{"compound": "fluorinated monoclinic ZrO2(-111), with 18.0 F per nm²", "system": "reaction Zr(acac)3* + F* + Hacac(g) → Zr(acac)4* + HF(g) at a top Zr atom (originally bonded to 6 F; already out on the surface, 6.4 Å from its lattice site), in a rebuilt form of the surface, 1.33 nm² cell", "method": "ωB97M-V//r2SCAN+rVV10", "remark": "not checked against measurements; a state may be metastable; crowded by its periodic images; the surface has many rebuilt forms, and lower ones may exist; the surface is metastable, as it has a lower form", "reaction energy of the ligand's uptake [eV]": 0.48}
{"compound": "amorphous ZrF4", "system": "reaction Zr* + CO(g) → Zr(CO)* at a top Zr atom (originally bonded to 6 F), 1.39 nm² cell", "method": "r2SCAN+rVV10", "remark": "not checked against measurements; one site of one small amorphous model", "reaction energy of the ligand's uptake [eV]": -0.38}
{"compound": "amorphous GaF3", "system": "reaction Ga(C2H5)2* + F* + Zn(C2H5)2(g) → Ga(C2H5)3* + ZnF(C2H5)(g) at a top Ga atom (originally bonded to 5 F), 1.39 nm² cell", "method": "r2SCAN+rVV10", "remark": "not checked against measurements; a state may be metastable; one site of one small amorphous model", "reaction energy of the ligand's uptake [eV]": 0.54}
{"compound": "SnF4(001)", "system": "reaction Sn(C2H5)3* + F* + Zn(C2H5)2(g) → Sn(C2H5)4* + ZnF(C2H5)(g) at a top Sn atom (originally bonded to 6 F), 1.65 nm² cell", "method": "HSE06-D3(BJ)//r2SCAN+rVV10", "remark": "not checked against measurements; a ligand is more a radical than an anion; a state is an ion pair, not a neutral adsorbed molecule; a state may be metastable; its electronic state is in doubt", "reaction energy of the ligand's uptake [eV]": 2.02}
{"compound": "clean anatase TiO₂(101)", "system": "reaction Ti* + Hacnac(g) → Ti(acnac)* + H* (on O) (acnac = 4-iminopent-2-en-2-olate) at a top Ti atom (originally bonded to 5 O), lateral cell area of 1.55 nm²", "method": "ωB97M-V//r2SCAN+rVV10", "remark": "not checked against measurements; a state may be metastable", "reaction energy of the ligand's uptake [eV]": -1.52}
{"compound": "(1̄11)-oriented HfF₄ surface", "system": "reaction Hf(acac)* + F* + Sn(acac)2(g) → Hf(acac)2* + SnF(acac)(g) at a top Hf atom (originally bonded to 6 F), lateral cell area of 1.78 nm²", "method": "r2SCAN+rVV10", "remark": "not checked against measurements", "reaction energy of the ligand's uptake [eV]": -0.69}
{"compound": "ScF3(100) at its fivefold site", "system": "reaction Sc(NMe2)2* + F* + Ga(NMe2)3(g) → Sc(NMe2)3* + GaF(NMe2)2(g) at a top Sc atom (originally bonded to 5 F), 1.62 nm² cell", "method": "ωB97M-V//r2SCAN+rVV10", "remark": "not checked against measurements; a state may be metastable; includes a rearrangement of the surface", "reaction energy of the ligand's uptake [eV]": 0.98}
{"compound": "alpha-AlF₃ (011̄2), 6-fold coordinated site", "system": "reaction Al(OH)2* + F* + H2O(g) → Al(OH)3* + HF(g) at a top Al atom (originally bonded to 6 F), lateral cell area of 1.92 nm²", "method": "ωB97M-V//r2SCAN+rVV10", "remark": "not checked against measurements; a state may be metastable", "reaction energy of the ligand's uptake [eV]": 0.16}